Compound & Symmetry & System & Method & Remark & Result \\
\hline
V_O near the a-HfO2/a-Al2O3 interface & - & 0.1 Å into the amorphous Al2O3 from interface 1, total charge 0, reaction: the O vacancy + H2 → 2 H on its cations & r2SCAN meta-GGA & one path at one site in one model; may include a change elsewhere in the stack; only H's modes are counted, with one too many at the saddle; not checked against measurements & ZPE(TS) − ZPE(initial state), H isotope -0.056 eV; zero-point energy contribution to the forward reaction barrier for deuterium -0.040 eV; ZPVE correction to the reverse reaction barrier with H -0.047 eV; zero-point energy correction to the reverse barrier for deuterium -0.033 eV; reaction-energy shift from zero-point motion for ¹H -0.009 eV; ZPE(final state) − ZPE(initial state), D isotope -0.006 eV \\
As2Se3 & C2/m & W at the As position (W_As), 4i Wyckoff site, 6 Se neighbours, mean distance 2.68 Å & HSE06 hybrid DFT & a further charge may be stable; this method missed its lab check & maximum stable charge state 3 e \\
gaseous BiF2⁺ & - & singlet, cation of: bismuth difluoride & ωB97X-D3(BJ) & - & zero-point vibrational energy 0.096 eV \\
the reaction Ru(cod)(CO)3(g) + 2 H2(g) → Ru(s) + 4 C2H4(g) + 3 CO(g) & - & cod: 1,5-cyclooctadiene & r2SCAN+rVV10//rev-vdW-DF2 & this method missed its lab check, putting depositions too far uphill & electronic contribution to the reaction energy 4.02 eV; ΔG_rxn (200 °C, each gas at 1 bar) 0.48 eV; ΔG_rxn (300 °C, each gas at 1 bar) -0.24 eV; ΔG_rxn (400 °C, each gas at 1 bar) -0.94 eV \\